DFT results

* WCeCa$_{2}$S$_{6}$ [#123]: r²SCAN (remark: doubtful: it includes the strain energy of another functional's geometry) formation energy -1.22 eV/atom
* Al$_{4}$AsN$_{3}$ [#215]: GGA-PBEsol mass per unit volume 3.590 g cm⁻³, average nearest-neighbor distance 2.009 angstrom, lattice parameter a 4.703 angstrom, average nearest-neighbor distance at the 4-coordinate N site 1.974 angstrom
* Ge2SiN4 [Pm]: r²SCAN atomic volume 11.6 Å^3/atom
* olivine lithium cobalt arsenate: PBE+U maximum site-projected spin moment 2.720 Bohr magnetons
* AlAuN$_{2}$ [#160]: PET-MAD-S 1.6 (machine-learned potential) (remark: without LO-TO splitting) ω$_{max}$(Γ) 699 cm-1
* AlInO$_{3}$ [#155], -1.5% (0001) biaxial strain: PET-MAD-S 1.6 (machine-learned potential) energy difference ΔE with respect to the unstrained lattice 6.901 meV/atom, mean biaxial stress (tension positive) -7.095 GPa
* ordered Ge$_{0.5}$Si$_{2}$Sn$_{0.5}$C$_{2}$ [#156], P = 2 GPa: r²SCAN+rVV10 computed band gap 0.00 eV
* CsVSe2O6 [Cc]: PBE+U formation energy -1.79 eV/atom